Computed values

Task: estimate the rev-vdW-DF2//r²SCAN+rVV10 result for the reaction Mo(PhEt)2 → Mo(PhEt)* + PhEt (Mo(PhEt)2 = bis(ethylbenzene)molybdenum) on Cl-terminated monoclinic HfO2(-111) (2.3 terminal and 6.9 bridging Cl nm⁻²) (surface cell area 1.31 nm²) (remark: not checked against measurements; includes the strain of a crowded layer).
Answer: ΔE_rxn (separated reactants → adsorbed products) 0.55 eV, reaction energy from the separated reactants to the separated products 1.14 eV and E_des of the gaseous product 0.59 eV

Q: What does HSE06-D3(BJ)//r²SCAN+rVV10 give for the reaction O-H* + Mn(EtCp)2 → O-Mn(EtCp)* + EtCpH (Mn(EtCp)2 = bis(ethylcyclopentadienyl)manganese) on methyl-functionalized amorphous SiO2 (model of SiOCH) with 2.8 Si-CH3/nm² and 1.4 OH/nm² (surface cell area 1.45 nm²) (remark: not checked against measurements; one patch of a glass that a learned potential made; the gas's spin state is unsure; the slab may have a lower form)?
A: The ΔE_rxn (separated reactants → adsorbed products) is -1.49 eV, the reaction energy from the separated reactants to the separated products is -0.56 eV and the reaction energy from the separated reactants to the separated products, with the surface annealed is -0.76 eV.

Q: What does r²SCAN+rVV10 give for the reaction W(CO)6 → W(CO)5* + CO* at a full inhibitor layer of aniline (bound by aniline → C6H6N* + ½ H2; 4.5 per nm²) on clean (100) surface of TiN (surface cell area 1.78 nm²) (remark: not checked against measurements)?
A: The ΔE_rxn (separated reactants → adsorbed products) is 0.93 eV.